When chromium replacing tin in rutile SnO2 in P4_2/mnm (charge -1, spin 3/2, about D2h symmetry, nucleus: Cr with 6 O at 2.02 to 2.03 Å, part of the defect and with the most spin) is calculated with DD-PBE0 on HSE06 geometries (remark: not checked against measurements), the quadrupole coupling eQVzz/h of ⁵³Cr is -3.49 MHz.

When Cr on Si's site in Si2N2O in Cmc21 (charge 0, spin 1, about C1 symmetry, nucleus: Cr with 1 O at 1.73 Å and 3 N at 1.82 to 1.84 Å, part of the defect and with the most spin) is calculated with DD-PBE0 on HSE06 geometries (remark: not checked against measurements), the quadrupole coupling eQVzz/h of ⁵³Cr is -4.22 MHz.